Calculated properties

Crystal & Symmetry & System & Functional & Remark & Result \\
\hline
Sc3ZnGa2 & P4/mmm & - & GGA-PBEsol & - & density of states within about 0.4 eV of the Fermi energy 0.574 states/eV per atom \\
Cs3O4Re & I-42m, No. 121 & Rb-on-Cs substitution (Rb_Cs) (site 1 of 2), 1 of 12 replaced & DFT-LDA & doubtful: it includes the strain energy of another functional's geometry & energy of substitution 0.1 eV \\
Mg2Hf2Ti & I4/mmm & Zn substituting for Mg, 1 in 10 & r²SCAN & - & density of states within about 0.4 eV of the Fermi energy 0.723 states/eV per atom \\
Ca2InPd4Sn & - & film, in (10-10) orientation,, film thickness ~8 Å & HSE12s & - & computed band gap 0.0 eV \\
In4MgNi2(10-11) surface & R-3m, No. 166 & 7.4 Å thick layer & HSE12s & doubtful & density of states within about 0.2 eV of the Fermi energy 0.426 states/eV per atom \\
Cr2GaO8Rb & C2/m, No. 12 & Ca-on-Rb substitution (Ca_Rb), 1 of 4 replaced & HISS & - & computed widest DOS gap near the Fermi level EF 2.506 eV; computed HOMO-LUMO energy gap ΔEHL 0.380 eV; net spin magnetic moment per cell 1 μ_B; highest spin magnetic moment among all atomic sites 0.517 μ_B \\
Fe2RhTi & - & film, in (110) orientation,, ~8 Å thick, outermost Fe replaced by Os & GGA-PBEsol & - & WF 4.6 eV \\
Ag5Pt7(001) surface & C2/m, No. 12 & 6.9 Å thick layer & GGA-PBEsol & - & γ_surf 1.5 J/m2 \\
Ba2BiCa2SSb(100) surface & I4mm, No. 107 & 7.8 Å thick layer & r²SCAN & - & γ_surf 0.7 J/m2 \\
CuGa8Mg2 & Cmmm, No. 65 & - & GGA-PBEsol & - & density of states within about 0.4 eV of the Fermi energy 0.372 states/eV per atom \\
Mo2S4Se3TeV2 & Pm, No. 6 & - & rev-vdW-DF2 & - & density of states within about 0.4 eV of the Fermi energy 0.354 states/eV per atom; electron spin polarization in an energy window around EF -22.25 %; highest spin magnetic moment among all atomic sites 0.744 μ_B; ΔE_mix vs. R3m VMoS2Te2 and R3m VMoS2Se2 3.899 meV atom⁻¹ \\
SnZn2Zr5 & Fmmm, No. 69 & neutral vacancy on the Zr sublattice (V_Zr) (11-fold site), supercell size: 32 atoms & DFT-LDA & - & density of states within about 0.4 eV of the Fermi energy 1.257 states/eV per atom \\
Nb2IrCo3 & P63/mmc & - & MACE-MPA-0 (machine-learned potential) & - & cell volume per atom 14 Å³ per atom \\
Au8Pd2Y(100) surface & C2/m, No. 12 & 7.2 Å thick layer & r2SCAN+rVV10+SOC & - & WF 4.8 eV \\
MgIrPtZn & F-43m & neutral N interstitial, 32-atom cell & HSEsol & - & density of states within about 0.4 eV of the Fermi energy 0.271 states/eV per atom \\
AgLa2NiZn(010) surface & P2_1/m, No. 11 & 6.7 Å thick layer & PBEsol+DMFT & - & largest lasting magnetic moment of any d shell in the paramagnetic regime 0.049 μ_B; highest instantaneous on-site magnetic moment of the d electrons 1.020 μ_B; quasiparticle mass renormalization 1.046 \\
HfK2PbSe4 & P2/m, No. 10 & neutral vacancy on the Hf sublattice (V_Hf), supercell size: 32 atoms & DD-RSH-CAM & - & computed widest DOS gap near the Fermi level EF 1.794 eV \\
O3Te & C2/m, No. 12 & two-dimensional structure, 3-layer-thick film & TASK & - & valence band maximum below the vacuum level 9.7 eV \\
GeHf4N2P & P-6m2, No. 187 & - & PET-MAD-S 1.6 (machine-learned potential) & - & cell volume per atom 15 Å³ per atom \\
Ba2NiF6 & P-3m1 & (0001) surface, 9.0 Å film & r²SCAN & - & γ_surf 0.5 J/m2 \\
Co3NiPd & R3m, No. 160 & - & r²SCAN & - & elastic modulus C13 116.1 GPa; elastic modulus C33 365.9 GPa; elastic modulus C44 72.22 GPa; highest spin magnetic moment among all atomic sites 2.018 μ_B; polycrystalline Poisson's ratio ν (Hill average) 0.306 \\
D011 Al3Ni & - & Pb-on-Al substitution (Pb_Al) (3-fold site), 1 of 24 replaced & r2SCAN+SOC & - & density of states within about 0.4 eV of the Fermi energy 0.268 states/eV per atom \\
La4BiAs2 & P21/m & neutral As interstitial, 28-atom cell, from the pure elements & r²SCAN & - & defect formation energy -0.9 eV \\
TiVO4 & I41md & - & r²SCAN & - & cell volume per atom 10 Å³ per atom \\
Ca3In12Mg & P4/mmm, No. 123 & neutral He interstitial (He_i), 32-atom supercell, elemental reference states & GGA-PBEsol & doubtful & defect formation energy 1.8 eV \\
Al2HfV & P4/mmm, No. 123 & neutral vacancy on the vanadium sublattice (v_V), supercell size: 32 atoms & SG4 & - & density of states within about 0.4 eV of the Fermi energy 0.788 states/eV per atom \\
ordered Ga0.25Al0.75As & P3m1, No. 156 & neutral vacancy on the Al sublattice (V_Al) (site 5 of 6), 64-atom supercell, elemental reference states & HSE & doubtful: it includes the strain energy of another functional's geometry & defect formation energy 4.7 eV \\
La4Se5Y & I4/mmm, No. 139 & - & PET-OMAD-S (machine-learned potential) & - & formation enthalpy -1.9 eV per atom \\
Ag4Au(10-11) surface & R-3m, No. 166 & 4.9 Å thick layer & EAM (force field) & - & γ_surf 1.0 J/m2 \\
AlCrS4Zn & Imma, No. 74 & neutral vacancy on the S sublattice (V_S) (next to 1 Al, 2 Cr and 1 Zn), supercell size: 28 atoms & r²SCAN & - & net spin magnetic moment per cell 12 μ_B; highest spin magnetic moment among all atomic sites 2.947 μ_B \\
Zr3NbC2N2 & R-3m & - & MACE-MPA-0 (machine-learned potential) & without LO-TO splitting & highest-frequency Γ mode without LO–TO splitting 574 cm⁻¹ \\
MoReS3Se & Pmm2 & Bi substituting for Re (next to 4 S and 2 Se), 1 in 4 & vdW-DF3-opt1 & - & density of states within about 0.4 eV of the Fermi energy 0.410 states/eV per atom \\